Simulation summary

interstitial B in the subsurface of Si-terminated ZrSi<sub>2</sub>(021), axes c < a < b, 1.6 B atoms/nm², most stable site up to 2.58 Å deep | rev-vdW-DF2 (remark: metastable, as a structure with a displaced host atom lies lower) | height of B relative to the top atomic plane of the clean surface -2.51 angstrom | distance from the boron atom to its nearest silicon neighbor 2.07 angstrom | Bader net atomic charge Q(B) -1.29 e